{"formula": "MgPtF₆", "sg": "R3̄, no. 148", "xc": "r2SCAN", "rms displacement along one axis at 298 K (Mg) [Å]": 0.090, "rms displacement along one axis at 298 K (Pt) [Å]": 0.077, "rms displacement along one axis at 298 K (F) [Å]": 0.111}